{"formula": "a-SiO2 (4.1 F/nm²)", "case": "Cl atom (bonded to Zr; one of 4 alike) of intact adsorbed ZrCl4, surface concentration Γ = 0.69 nm⁻²", "xc": "r2SCAN+rVV10", "remark": "one small patch, and a learned potential made the glass; the surface is metastable, as it has a lower form", "Cl–Zr bond length [Å]": 2.32, "height above the topmost non-hydrogen atom of the adsorbate-free surface [Å]": 0.9}
{"formula": "hydroxylated m-ZrO2(-111) at a bridging OH coverage of 4.5 nm⁻²", "case": "Cl atom (bonded to Zr of the surface; accepting an H bond from O) of intact adsorbed Si(nPr)Cl3, surface concentration Γ = 0.75 nm⁻²", "xc": "r2SCAN+rVV10", "remark": "partly dissociated, with a bond stretched by over 18%; at best metastable, as a reacted form is lower; a bond of the surface opens", "interatomic distance of the Cl-Zr bond (adsorbate to substrate) [Å]": 2.67, "acceptor···H separation in the H bond accepted from O–H [Å]": 2.54, "height above the topmost non-hydrogen atom of the adsorbate-free surface [Å]": 0.7}